{"compound": "Mg-Y-Ag compound MgY2Ag", "space_group": "P4/mmm, tetragonal", "method": "HISS", "density of states N(E) averaged over approximately EF ± 0.2 eV [states/eV per atom]": 0.654, "average Fermi velocity [10⁵ m/s]": 4.800}
{"compound": "In5GaP5As", "space_group": "Pmm2", "method": "DFT-r2SCAN", "calculated largest gap near EF [eV]": 0.898, "calculated gap between the highest occupied and lowest unoccupied levels [eV]": 0.898}
{"compound": "ordered ScGa0.5Al0.5O3", "space_group": "R-3, rhombohedral", "method": "DFT-PBEsol", "mean electronic dielectric constant ε∞": 4.403, "mean long-wavelength refractive index": 2.098, "ne − no": -0.197}
{"compound": "TaCu2LiSe3S", "space_group": "Cm, monoclinic", "method": "DFT-PBEsol", "εs": 6.1}
{"compound": "calcium nickel antimonide (CaNi4Sb2)", "space_group": "P42/mnm, tetragonal", "method": "MACE-MPA-0 (machine-learned potential)", "frequency of the lowest Γ-point optical mode (negative values denote imaginary frequencies) [cm-1]": 59.75}
{"compound": "ZnGa2SiAs4", "space_group": "I-42m", "system": "Cd substituting for Ga, 1 in 10", "method": "DFT-r2SCAN", "energy of substitution [eV]": 1.27}
{"compound": "scandium zirconium silicide (ScZrSi)", "space_group": "P4/nmm, tetragonal", "system": "neutral point defect V_Zr, 24-atom cell", "method": "DFT-HSE06", "density of states N(E) averaged over approximately EF ± 0.4 eV [states/eV per atom]": 0.567}
{"compound": "barium bismuth oxide (BaBi2O4)", "space_group": "R-3m, rhombohedral", "method": "PBEsol+D3(BJ)", "mh* (harmonic average over directions) [m₀]": 1.314}
{"compound": "La-Pd-Ni-Ga compound La2Pd3NiGa2", "space_group": "P3m1, trigonal", "system": "point defect Hf_La (14-fold site), 1 in 8", "method": "optB88-vdW", "density of states N(E) averaged over approximately EF ± 0.4 eV [states/eV per atom]": 0.588}
{"compound": "cobalt chromate (CoCrO4)", "space_group": "Cmcm, orthorhombic", "method": "DFT-PBEsol", "total magnetic moment per atom [Bohr magnetons per atom]": 0.11}
{"compound": "barium strontium magnesium arsenide (BaSrMgAs2)", "space_group": "Cmc21, orthorhombic", "system": "(100) facet, 4.5 Å film", "method": "DFT-r2SCAN", "ionization potential [eV]": 2.62}
{"compound": "RuIr", "space_group": "Pmma", "system": "(001) surface, 18.8 Å film", "method": "r2SCAN+rVV10", "remark": "doubtful", "density of states N(E) averaged over approximately EF ± 0.2 eV [states/eV per atom]": 1.041}